r2SCAN run on H₂InPr₂ (#139), (103) surface finished: workfunction = 3.2 eV
r2SCAN run on C₂Nb₂Ti (#15), (101̄) surface finished: workfunction = 3.8 eV
r2SCAN run on Fe2VSi (Fm-3m), (110) surface finished: workfunction = 4.6 eV
r2SCAN run on TiW₄ (#12), (111) surface finished: workfunction = 4.8 eV
r2SCAN run on Cd₂Ga₂Sr (#139), (110) surface finished: workfunction = 3.7 eV
r2SCAN run on BaO₃Ta (#221), (100) surface finished: workfunction = 1.9 eV
r2SCAN run on Cu₃Li₂ (#2), (010) surface finished: workfunction = 3.0 eV
r2SCAN run on Ga₇Y₂ (#164), (101̄1) surface finished: workfunction = 4.3 eV
r2SCAN run on HfMoN (#129), (001) surface finished: workfunction = 3.0 eV
r2SCAN run on Er₂Ga₂Mg (#127), (310) surface finished: workfunction = 3.8 eV
r2SCAN run on Ga₄Sc₃ (#71), (010) surface finished: workfunction = 4.1 eV
r2SCAN run on Mg₅Sn₂Sr (#71), (130) surface finished: workfunction = 3.6 eV
r2SCAN run on Ge₃Lu₅ (#193), (101̄2) surface finished: workfunction = 3.6 eV
r2SCAN run on Ca₅Hg₃ (#140), (001) surface finished: workfunction = 3.0 eV
r2SCAN run on Ga₃Lu₅ (#193), (112̄2) surface finished: workfunction = 3.3 eV